formula  case  functional  remark  initial-state chemical shift of the In 1s binding energy from its mean in the defect-free film [eV]  In 1s BE shift (initial state only, same atom, defective minus pristine) [eV]
non-crystalline InGaZnO4 formed by cooling at 270 kelvin per picosecond  In atom (bonded to 6 O; 3.55 Å from the defect) at an O vacancy holding one H (charge -1; as H on metal; the missing O was bonded to 2 In, 1 Ga and 1 Zn; nearest metals Ga at 1.8 Å, Zn at 1.9 Å, In at 2.3 Å, In at 3.5 Å and In at 3.6 Å)  r²SCAN  not checked against measurements; a learned potential made the glass; metals trap two of the electrons, and in HSE06 such forms are almost never as stable as charge +1; includes a lasting rearrangement of the glass; without the cell's charged background, about 0.2 eV higher per unit of positive charge; with the core hole its sign may differ  0.06  0.24